- amorphous SiO2 with 4.1 OH per nm², reaction [C2H3O2]* + Mo(C6H6)2 → [C2H3O2]Mo(C6H6)* + C6H6 at a full inhibitor layer of acetic acid (bound by AcOH + OH* → C2H3O2* + H2O; 3.4 per nm²), 1.45 nm² cell, gas at 10 Pa: transition-state theory on rev-vdW-DF2//r2SCAN+rVV10 (remark: not checked against measurements; from a constrained structure, not a true saddle; one patch of a glass that a learned potential made; the slab has a lower form; with estimated vibrations) Arrhenius activation energy for reaction from the adsorbed state (250 °C) 1.89 eV, log10 of the surface reaction rate constant relative to the adsorbed state, k in s⁻¹, T = 250 °C -6.2
- clean TiN (100) facet, reaction SiMe2Cl2 → SiMe2Cl* + Cl* (SiMe2Cl2 = dichlorodimethylsilane), 1.16 nm² supercell, gas pressure 10 Pa: transition-state theory on r2SCAN+rVV10 (remark: this method missed its lab check on sticking probabilities; a lower path may exist) Arrhenius activation energy for reaction from the adsorbed state (250 °C) 0.20 eV, log10 of the frequency factor for reaction of the adsorbed molecule in s⁻¹ at 250 °C 12.8, log10 of the surface reaction rate constant relative to the adsorbed state, k in s⁻¹, T = 250 °C 10.9, log10 of the backward rate constant (s⁻¹) at 250 °C 9.2, log10(r_fwd / s⁻¹) per site at 250 °C, reverse reaction neglected 4.3
- clean ruthenium (0001) surface, reaction Ru(EtCp)2 → C14H17Ru* + H* (by C-H scission; Ru(EtCp)2 = bis(ethylcyclopentadienyl)ruthenium) at a full inhibitor layer of chlorotrimethylsilane (bound by SiMe3Cl → SiC3H8Cl* + ½ H2; 1.9 per nm²), less one molecule per cell,, 1.57 nm² supercell, gas pressure 10 Pa: transition-state theory on r2SCAN+rVV10 (remark: not checked against measurements; an unconfirmed saddle; the inhibitors move aside, over an unknown barrier; the reference layer relaxed to a lower form; with estimated vibrations) Arrhenius activation energy for reaction from the adsorbed state (250 °C) 0.46 eV, log10 of the frequency factor for reaction of the adsorbed molecule in s⁻¹ at 250 °C 13.1, log10 of the surface reaction rate constant relative to the adsorbed state, k in s⁻¹, T = 250 °C 8.6, log10 of the backward rate constant (s⁻¹) at 250 °C 8.7, log10 of the reactive sticking coefficient at 250 °C 0.0
- clean tungsten (110) surface, reaction AlCl3 → AlCl2* + Cl* at a full inhibitor layer of butanethiol (bound by BuSH → C4H9* + S* + ½ H2; 2.7 per nm²), 1.48 nm² supercell, gas pressure 10 Pa: transition-state theory on rev-vdW-DF2//r2SCAN+rVV10 (remark: not checked against measurements; an unconfirmed saddle; the inhibitors move aside, over an unknown barrier; with estimated vibrations) Arrhenius activation energy for reaction from the adsorbed state (250 °C) 0.35 eV, log10 of the surface reaction rate constant relative to the adsorbed state, k in s⁻¹, T = 250 °C 9.8, log10 of the backward rate constant (s⁻¹) at 250 °C 9.3, log10(r_fwd / s⁻¹) per site at 250 °C, reverse reaction neglected 4.3